DFT results

According to DFT (r2SCAN), Sc2CrMoN4 (space group P1) has a largest local moment of 2.33 μ_B, a spontaneous magnetization of 0.00 T and a ferromagnetic stabilization energy relative to the lowest competing magnetic order of -25 meV per magnetic atom.
At the r²SCAN+rVV10 level, Cr4SeS5 (space group Iba2) shows a largest local moment of 2.82 μ_B, a spontaneous magnetization of 0.78 T and a ferromagnetic stabilization energy relative to the lowest competing magnetic order of 26 meV per magnetic atom.
According to DFT (r2SCAN), AlMn5Ti3 (space group Ama2) (remark: the magnetic order is undecided) has a largest local moment of 3.08 μ_B, a spontaneous magnetization of 0.34 T and a magnitude of the spin polarization at the Fermi level of 2 %.
At the DFT (r2SCAN) level, GeMn2Ti (space group Fm-3m) shows a largest local moment of 3.16 μ_B, a spontaneous magnetization of 1.00 T and a magnitude of the spin polarization at the Fermi level of 15 %.